Simulation summary

MgSbTa [P4/nmm]; DFT (r2SCAN); ρ: 8.549 g/cm^3; average distance from each atom to its closest neighbor: 2.896 Å; a-axis length: 4.226 Å; unit-cell edge length c: 7.112 Å; average Ta-site bond length (12 nearest neighbors): 2.988 Å